Calculated properties

GGA-PBE run on tetragonal Ru2LuSi2 in I4/mmm finished: mass per unit volume = 8.79 g/cm3, E_hull (compound itself excluded from the hull) = -103 meV per atom, crystal binding energy relative to isolated atoms = 6.21 eV atom⁻¹, D(E_F) = 0.49 per eV per atom
r2SCAN+rVV10 run on orthorhombic BiPb2AgTe4 in Cmmm finished: mass per unit volume = 8.13 g/cm3, E_hull (compound itself excluded from the hull) = 38 meV per atom, crystal binding energy relative to isolated atoms = 3.05 eV atom⁻¹, D(E_F) = 0.01 per eV per atom
r2SCAN meta-GGA run on La2YP2 in I4/mmm finished: calculated bandgap energy = 0.00 eV
HSE06 hybrid DFT run on cubic FeAgRb2F6 in Fm-3m finished: calculated bandgap energy = 3.77 eV